When C16H12Cl4N2O2 (C2/c) is calculated with r2SCAN+rVV10, the nearest-neighbour bond length d(H–N) is 1.03 Å, the nearest-neighbour bond length d(C–H) is 1.08 Å, the nearest-neighbour bond length d(C–O) is 1.26 Å, the C–C nearest-neighbor distance is 1.37 Å and the nearest-neighbour bond length d(C–Cl) is 1.73 Å.
When rhombohedral Mg$_2$Ni$_3$Al (R$\bar{3}$m, rhombohedral) is calculated with DFT-r2SCAN, the single-crystal elastic constant C11 is 228 GPa, the single-crystal elastic constant C12 is 68.1 GPa, the single-crystal elastic constant C13 is 67.6 GPa, the single-crystal elastic constant C33 is 241 GPa, the single-crystal elastic constant C44 is 64.0 GPa and the single-crystal elastic constant C14 is 13.3 GPa.